{"formula": "cubic RbI(100)/cubic SiGe(110) junction", "xc": "r2SCAN+rVV10", "separation work [J/m2]": 0.25, "shortest nearest-neighbor distance across the interface [angstrom]": 2.66, "interfacial dipole [eV]": -0.99}
{"formula": "monoclinic Ta2O5(100)/trigonal CaCd2Sb2(0001) junction", "xc": "r2SCAN+rVV10", "separation work [J/m2]": 0.45, "shortest nearest-neighbor distance across the interface [angstrom]": 2.40, "interfacial dipole [eV]": 0.24}